DFT results

compound & symmetry & case & method & remark & result \\
\hline
Hg$_{2}$NbF$_{6}$ & No. 162 & neutral $\mathrm{V_{F}}$ defect, 27-atom cell, from the pure elements & r2SCAN+SOC & doubtful: it includes the strain energy of another functional's geometry & formation energy 2.7 eV \\
ZrNi$_{4}$P$_{2}$ & No. 136 & $\mathrm{W_{Zr}}$ defect, 1 in 4 & DFT (LDA) & doubtful: it includes the strain energy of another functional's geometry & substitution energy 3.2 eV \\
ScInGa$_{2}$N$_{4}$ (010) & No. 12 & 7.8 Å film & DFT (LDA) & - & work function 4.8 eV \\
Sr$_{2}$FeNiO$_{6}$ & No. 225 & neutral $\mathrm{V_{O}}$ defect, 40-atom cell & DFT (r2SCAN) & - & largest spin moment on one atom 2.937 μB \\
RbK2TlCl4 & P2/m & Br substituting for Cl (next to 3 K, 1 Rb and 2 Tl), 1 in 16 & BEEF-vdW & - & computed widest gap near the Fermi level 4.267 eV; computed gap between filled and empty levels 4.267 eV \\
Y$_{3}$Au$_{2}$Zn & - & film with its surfaces parallel to the (110) planes, about 13 Å thick, with Li for the outermost Au & hybrid DFT (HSE06) & - & computed band gap 0.0 eV \\
H$_{4}$CdCN$_{2}$OCl$_{2}$ & No. 2 & $\mathrm{Se_{Cl}}$ defect (2-fold site), 1 in 8 & HSE06+D3(BJ) & - & computed widest gap near the Fermi level 2.933 eV; computed gap between filled and empty levels 1.545 eV; net spin moment of the cell 1 μB; largest spin moment on one atom 0.530 μB \\
Mg$_{4}$La$_{2}$AuAg (110) & No. 38 & 8.0 Å film & WC & - & work function 2.9 eV \\